Computed values

[hybrid DFT (HSE06)] gadolinium scandium oxide (No. 62): computed least direct gap = 6.19 eV, computed band gap with spin-orbit coupling = 6.16 eV
[hybrid DFT (HSE06)] BiBr4O4Sb3 (No. 38): computed least direct gap = 2.48 eV
[hybrid DFT (HSE06)] Al5Sb3Te3 (No. 8): computed least direct gap = 1.80 eV, computed band gap with spin-orbit coupling = 1.56 eV
[hybrid DFT (HSE06)] chalcostibite-type copper antimony diselenide: computed least direct gap = 1.29 eV, computed band gap with spin-orbit coupling = 1.18 eV [observed: band gap 1.09 eV (approximate value)]
[hybrid DFT (HSE06)] lanthanum stannate (No. 14): computed least direct gap = 3.60 eV [observed: La2Sn2O7 (pyrochlore, Fd-3m): band gap 4.5 eV]
[DFT (r2SCAN)] Bi8La10O27 (No. 1): computed least direct gap = 1.64 eV
[hybrid DFT (HSE06)] CsSCN (Pnma): computed least direct gap = 5.52 eV, computed band gap with spin-orbit coupling = 5.51 eV
[hybrid DFT (HSE06)] Cu2ZnSnTe3Se (Cm): computed least direct gap = 0.54 eV, computed band gap with spin-orbit coupling = 0.25 eV